{"formula": "Si(100)-(2×1) with two Cl atoms per dimer, one at each end", "case": "surface Si atom (bonded to 4 Si and Cl; 2.9 Å below the adsorbate-free surface's top heavy atom) beside intact adsorbed imidazole, coverage 0.85 per nm²", "xc": "r²SCAN on r²SCAN+rVV10 geometries", "remark": "a bond of the surface opens", "ground-state QTAIM charge of Si [e]": 0.47, "Si Bader charge (core-hole state, incl. hole charge) [e]": -1.11}
{"formula": "hydroxylated α-cristobalite SiO₂(101) (single silanols, 4.9 OH/nm²)", "case": "Si atom (in Cl3Si; bonded to 3 Cl, and to O of the surface) of the adsorbed product of the step O-SiMe3* + SiCl4 → O-SiCl3* + SiMe3Cl (earlier: SiMe3(NMe2) binds at O-H and loses NMe2 as HNMe2), coverage 0.61 per nm²", "xc": "r²SCAN on r²SCAN+rVV10 geometries", "remark": "the product may have lower forms", "ground-state QTAIM charge of Si [e]": 3.01, "Si Bader charge (core-hole state, incl. hole charge) [e]": 2.68, "number of electrons gained by the adsorbate on core-hole formation from Bader analysis, which overestimates the charge transfer": 0.22}